First-principles data

monoclinic Be1 Mg1 Te3 Zn1 in No. 9 was studied in HSE06, where its calculated band gap equals 3.1 eV.
Within RPBE, the (001) surface of BaTaN2 in P4/nmm is found to have an adsorption energy of N by RPBE of 0.38 eV.
Within r2SCAN+rVV10, rhombohedral F3 Ga1 in No. 167 is found to have a shear modulus of 53 GPa and a Young's modulus of 119 GPa.
a trigonal Mn1 O7 Se2(0001) slab in No. 147 was studied in r2SCAN+U+rVV10 (remark: edges about 3.5 eV higher on a face of like energy), where its semilocal ionisation energy equals 9.51 eV and its semilocal electron affinity equals 7.86 eV.
Within r2SCAN+U, orthorhombic Ga1 Ir1 Li2 O8 Ti2 in No. 19 is found to have a bulk modulus of 140 GPa.
Within r2SCAN, monoclinic C16 K1 Li1 Ni7 Ra7 in No. 6 is found to have a net moment of 0.0 μB per atom.
Within r2SCAN, orthorhombic Au1 Ca3 in No. 62 is found to have an energy of formation of -0.5 eV per atom.
Within r2SCAN, hexagonal C18 Cs1 Mo3 O6 Ti18 in No. 189 is found to have an energy of formation of -1.4 eV per atom.